Computed values

the aqueous cleavage of the Sn-O bond of Sn(OH)3-OSn(OH)3 (a cluster model of SnO2) by OH⁻, 3 further explicit waters, etchant at 1 mol/L, hydrolysis
functional: r2SCAN-D4/SMD//B3LYP-D4
remark: this method missed its lab check; the change with temperature is unreliable; the metal has fewer neighbors than in many solids, so may react far more easily than its film; the metal may hold too few waters; ωB97M-V's barriers on metals are below measured ones; forms with a further bridge, which can be much lower, were left out
lg(k/s⁻¹) per bond from Eyring theory at 80 °C and c(etchant) = 1 mol/L: 6.0

the aqueous cleavage of the Si-C bond of Si(CH3)(OH)2-CH3 (a cluster model of a low-k organosilicate) by OH⁻, 3 further explicit waters, etchant at 1 mol/L, associative path
functional: DLPNO-CCSD(T)/CBS//B3LYP-D4 plus ωB97M-V/SMD solvation
remark: this method missed its lab check; the change with temperature is unreliable; B3LYP-D4 and ωB97M-V disagree, so the saddle may be misplaced
lg(k/s⁻¹) per bond from Eyring theory at 80 °C and c(etchant) = 1 mol/L: -8.6

Ti–O bond cleavage in Ti(OH)3-OTi(OH)3 (a cluster model of TiO2) by F⁻ in aqueous solution, 2 further explicit waters, etchant at 1 mol/L, a path on which the metal first binds the new group
functional: PBE0-D3(BJ)/SMD//B3LYP-D4
remark: this method missed its lab check; the change with temperature is unreliable; the metal has fewer neighbors than in many solids, so may react far more easily than its film; the metal may hold too few waters; ωB97M-V's barriers on metals are below measured ones; forms with a further bridge, which can be much lower, were left out
lg(k/s⁻¹) per bond from Eyring theory at 80 °C and c(etchant) = 1 mol/L: 7.2

Si-Si oxidation in the SiH2(SiH3)-SiH3 silicon cluster model by H2SO5(aq), 3 further explicit waters, etchant at 1 mol/L, its parts already together, one-step oxidation
functional: ωB97M-V/C-PCM//B3LYP-D4
remark: this method missed its lab check; another saddle is lower in this method
log10 of the Eyring rate constant per bond (s⁻¹) at 25 °C and 1 M preassociated etchant: -13.9

aqueous cleavage of the Si-As bond of SiF3-AsH2 (a cluster model of arsenic-doped silicon) by water, 3 further explicit waters, in pure water, associative path
functional: ωB97M-V/C-PCM//B3LYP-D4
remark: this method missed its lab check; the change with temperature is unreliable
log₁₀(k_TST/s⁻¹) per bond (pure H₂O, 80 °C): 3.0
log₁₀(k_TST/s⁻¹) per bond (pure H₂O, 160 °C): 3.3

OH⁻-induced Ge–Ge cleavage of Ge(GeH3)(OH)2-GeH3 in water (cluster model for Ge), 1 further explicit water, etchant at 1 mol/L, associative path
functional: ωB97M-V/C-PCM//B3LYP-D4
remark: this method missed its lab check; the change with temperature is unreliable; with so few waters the barrier may be far off; ωB97M-V's barriers for Ge and SiGe are far above those from measured etch rates
lg(k/s⁻¹) per bond from Eyring theory at 80 °C and c(etchant) = 1 mol/L: 6.1

wet-etch step hydrolysing the Si-H bond of SiH(GeH3)2-H (SiGe cluster model) with acid H3O⁺ in water, 3 further explicit waters, etchant at 1 mol/L, direct path with no adduct
functional: LC-ωPBE-D3(BJ)/SMD//B3LYP-D4
remark: this method missed its lab check; the change with temperature is unreliable; probably too high, as the hydronium must stay beside the bond
lg(k/s⁻¹) per bond from Eyring theory at 80 °C and c(etchant) = 1 mol/L: -8.5
lg(k/s⁻¹) per bond from Eyring theory at 160 °C and c(etchant) = 1 mol/L: -6.2

Si–Ge bond-breaking reaction of the SiGe model cluster Si(GeH3)(OH)2-GeH3 with HF and HCl in water, 3 further explicit waters, etchant at 1 mol/L, its parts already together, associative path
functional: LC-ωPBE-D3(BJ)/SMD//B3LYP-D4
remark: this method missed its lab check; ωB97M-V's barriers for Ge and SiGe are far above those from measured etch rates
log10 of the Eyring rate constant per bond (s⁻¹) at 25 °C and 1 M preassociated etchant: -4.2

the aqueous cleavage of the Ti-N bond of Ti(OH)3-NHTi(OH)3 (a cluster model of the oxidised surface of a nitride of Ti) by acetic acid, 3 further explicit waters, etchant at 1 mol/L, a path on which the metal first binds the new group
functional: ωB97M-V/C-PCM//B3LYP-D4
remark: this method missed its lab check; the change with temperature is unreliable; the metal has fewer neighbors than in many solids, so may react far more easily than its film; the metal may hold too few waters; ωB97M-V's barriers on metals are below measured ones; forms with a further bridge, which can be much lower, were left out
lg(k/s⁻¹) per bond from Eyring theory at 80 °C and c(etchant) = 1 mol/L: 8.6

Si–O bond cleavage in SiF3-OSi(OH)3 (a cluster model of SiO2) by F⁻ in aqueous solution, 6 further explicit waters, etchant at 1 mol/L, associative path
functional: LC-ωPBE-D3(BJ)/SMD//B3LYP-D4
remark: this method missed its lab check; the change with temperature is unreliable
lg(k/s⁻¹) per bond from Eyring theory at 80 °C and c(etchant) = 1 mol/L: 8.3

aqueous-phase Si-O bond breaking of the silylated oxide or low-k film cluster model Si(OH)3-OSi(CH3)3 by H3PO4, 3 further explicit waters, etchant at 1 mol/L, associative path
functional: r2SCAN-D4/SMD//B3LYP-D4
remark: this method missed its lab check; the change with temperature is unreliable
lg(k/s⁻¹) per bond from Eyring theory at 80 °C and c(etchant) = 1 mol/L: 0.7
lg(k/s⁻¹) per bond from Eyring theory at 160 °C and c(etchant) = 1 mol/L: 0.9

oxalic-acid wet-etch step cleaving the Mo-O bond of MoO2(OH)-OMoO2OH, a cluster representing MoO3, in water, 3 further explicit waters, etchant at 1 mol/L, a path on which the metal first binds the new group
functional: ωB97M-V/C-PCM//B3LYP-D4
remark: this method missed its lab check; the change with temperature is unreliable; rough, as its top isn't a saddle; the metal has fewer neighbors than in many solids, so may react far more easily than its film; the metal may hold too few waters; ωB97M-V's barriers on metals are below measured ones; forms with a further bridge, which can be much lower, were left out
lg(k/s⁻¹) per bond from Eyring theory at 80 °C and c(etchant) = 1 mol/L: 7.5

Si-H cleavage reaction between the NH2O⁻ anion and SiGe in aqueous media (cluster model: SiH(GeH3)2-H), 3 further explicit waters, etchant at 1 mol/L, associative path
functional: LC-ωPBE-D3(BJ)/SMD//B3LYP-D4
remark: this method missed its lab check; the change with temperature is unreliable
lg(k/s⁻¹) per bond from Eyring theory at 80 °C and c(etchant) = 1 mol/L: -0.3

aqueous-phase B–O bond scission by H2O in the B(OH)2–OSi(OH)3 cluster model of borosilicate glass, 1 further explicit water, in pure water, associative path
functional: DLPNO-CCSD(T)/CBS//B3LYP-D4 plus ωB97M-V/SMD solvation
remark: this method missed its lab check; the change with temperature is unreliable
log₁₀(k_TST/s⁻¹) per bond (pure H₂O, 80 °C): -2.0
log₁₀(k_TST/s⁻¹) per bond (pure H₂O, 160 °C): -0.8

the aqueous cleavage of the In-P bond of In(OH)2(H2O)-PH2 (a cluster model of InP) by OH⁻, 2 further explicit waters, etchant at 1 mol/L, hydrolysis
functional: DLPNO-CCSD(T)/CBS//B3LYP-D4 plus ωB97M-V/SMD solvation
remark: this method missed its lab check; the change with temperature is unreliable; the metal has fewer neighbors than in many solids, so may react far more easily than its film; the metal may hold too few waters; ωB97M-V's barriers on metals are below measured ones
lg(k/s⁻¹) per bond from Eyring theory at 80 °C and c(etchant) = 1 mol/L: -3.1

aqueous-phase scission of the indium–arsenic bond in In(OH)2(H2O)-AsH2 (a molecular model for InAs) by the OH⁻ ion, no further explicit waters, etchant at 1 mol/L, hydrolysis
functional: LC-ωPBE-D3(BJ)/SMD//B3LYP-D4
remark: this method missed its lab check; the change with temperature is unreliable; the metal has fewer neighbors than in many solids, so may react far more easily than its film; the metal may hold too few waters; with so few waters the barrier may be far off; ωB97M-V's barriers on metals are below measured ones
lg(k/s⁻¹) per bond from Eyring theory at 80 °C and c(etchant) = 1 mol/L: -2.5